Simulation summary

In5AlAs2P4 (P1) ((010) in-plane biaxial strain of +0.5%) was studied in PET-OMAD-S+D3(BJ) (machine-learned potential), where its energy relative to the unstrained cell equals 0.396 meV/atom and its mean in-plane stress, positive in tension equals 0.512 GPa. Na2CN2 (C2/m) was studied in PBEsol, where its volume equals 12.9 Å³/atom. Within MACE-MPA-0 (machine-learned potential), Sr2RhZnN (strontium rhodium zinc nitride) (P4/mmm) is found to have a formation energy of -0.38 eV/atom. WPd2NiGe2 (tungsten palladium nickel germanide) (P-4m2) (at 12 GPa) was studied in LDA, where its density of states within about 0.2 eV of the Fermi level equals 0.984 states/eV per atom. Within GW (G0W0@PBE), galena (PbS) (Fm-3m) (+0.5% biaxial strain in the (110) plane) is found to have a calculated smallest direct gap of 0.781 eV. Experimentally, unstrained PbS (rocksalt, Fm-3m) has a smallest direct gap of 0.41 eV (300 K). SrTaNiAs2 (strontium tantalum nickel arsenide) (I-4m2) was studied in rMS-RPBEl (remark: doubtful: it includes the strain energy of another functional's geometry), where its formation energy equals -0.61 eV/atom. Within rMS-RPBEl, Sr2HfMoO6 (strontium hafnium molybdenum oxide) (Fm-3m) (remark: doubtful: a missing or small moment may come from starting with too little spin, or none) is found to have a density of states within about 0.2 eV of the Fermi level of 0.452 states/eV per atom. intermetallic Mg5ZrTa3 (C2/m) (C2/m atomic arrangement with 43% mixed pairs) was studied in HSE06 (remark: doubtful: it includes the strain energy of another functional's geometry), where its formation energy equals 0.12 eV/atom. Within PBEsol, Ga5AsSb4 (I-4) is found to have a volume of 27.2 Å³/atom. Within PBEsol, La2Fe2O3S2 (I4/mmm) (+2.4% uniaxial strain along [110]) is found to have a magnetic moment of 0.86 μB/atom. Sc5SeS4 (R-3m) was studied in PBEsol, where its density of states within about 0.2 eV of the Fermi level equals 0.546 states/eV per atom, its shear modulus (Hill average) equals 56.99 GPa, its Young's modulus (Hill average) equals 144.9 GPa, its elastic constant C11 equals 178.8 GPa, its elastic constant C12 equals 54.82 GPa and its elastic constant C13 equals 83.15 GPa. Within HSE06, VSn2PtS8 (vanadium tin platinum sulfide) (P2/m) (uniaxial strain ∥ [100]: -1.2%) (remark: doubtful: the cells may be in different spin or electronic states, so their differences needn't come from the stated change) is found to have a magnetic moment of 0.08 μB/atom. HfNi3Si4 (Pm) (-1.5% biaxial strain in the (010) plane) was studied in r²SCAN-L, where its volume equals 13.5 Å³/atom. Th3P4-type La3Te4 (uniaxial strain ∥ [110]: +1%) was studied in r2SCAN, where its density equals 6.689 g/cm³, its mean distance to the nearest neighbour equals 3.272 Å, its shortest distance from Te to its first shell of neighbours equals 3.268 Å, its longest distance from Te to its first shell of neighbours equals 3.715 Å and its mean transverse strain equals -0.303 %. Li2MgBr4 (lithium magnesium bromide) (Cmmm) (uniaxial strain ∥ [010]: -0.8%) was studied in LDA, where its volume equals 21.4 Å³/atom. La2CoNiCu2Si4 (P4mm) ((110) in-plane biaxial strain of +3%) was studied in rMS-RPBEl, where its reflectance at 589 nm equals 46.60 %, its refractive index at 589 nm equals 2.578, its extinction coefficient at 589 nm equals 2.552, its refractive index at 193 nm equals 1.613 and its extinction coefficient at 193 nm equals 2.246.